First-principles data

Compound; System; Theory; Remark; Result
N diffusion along the Σ9 (114)[1-10] symmetric tilt grain boundary in bcc Mo; -; DFT-PBEsol; the same calculation in r2SCAN missed its lab check; "migration barrier of the interstitial N (along [1-10]) 1.41 eV; migration barrier of the interstitial N (along [22-1]) 3.02 eV"
N hopping along the coincidence-site interface of Ir(111) with Si-terminated cubic 3C-SiC(111); lattices matched 4:3 by surface cells, in-plane rotation 30°, SiC lattice strained to fit by 1.9% and 1.9%; RPBE; "the same calculation in r2SCAN missed its lab check; an idealized interface"; "migration barrier of the interstitial N (along [-101]) 1.74 eV; migration barrier of the interstitial N (along [1-21]) 1.74 eV"
N diffusion along the coincidence-site-lattice interface between Rh(111) and Ta-terminated WC-structured TaN(0001); lattices matched 16:13 by surface cells, in-plane rotation 13.9°, TaN lattice strained to fit by 1.5% and 1.5%; RPBE; "the same calculation in r2SCAN missed its lab check; an idealized interface"; "migration barrier of the interstitial N (along [-101]) 1.86 eV; migration barrier of the interstitial N (along [1-21]) 1.86 eV"
nitrogen grain boundary diffusion in fcc copper at the Σ9 (221)[1-10] symmetric tilt GB; -; RPBE; the same calculation in r2SCAN missed its lab check; "migration barrier of the interstitial N (along [1-10]) 0.21 eV; migration barrier of the interstitial N (along [11-4]) 0.81 eV"